[transition-state theory on rev-vdW-DF2//r2SCAN+rVV10] α-cristobalite SiO2(101) with a single-silanol surface concentration of 4.9 × 10¹⁴ cm⁻², reaction Zn-O-H* + GaMe3 → Zn-O-GaMe2* + CH4 (next cycle's ligand exchange; following O-H* + ZnMe2 → O-ZnMe* + CH4 and then O-ZnMe* + H2O → O-Zn(OH)* + CH4; the grafted Zn is bonded to one O and one OH of the surface), 1.63 nm² cell (remark: r2SCAN+rVV10 missed its lab check on barriers; a higher saddle may lie on the way; a lower path may exist): log10 of the rate constant of crossing the barrier in s⁻¹ (from the adsorbed state, 300 °C) = 5.0, log10 of the rate constant of crossing the barrier in s⁻¹ (from the adsorbed state, 400 °C) = 6.1